Simulation summary

1. ruthenium iron sulfide (RuFeS4) (space group P2/m): LDA (remark: doubtful) electron effective mass 1.68 m_e
2. NaInF4 (space group R-3m): PBEsol electron effective mass 0.54 m_e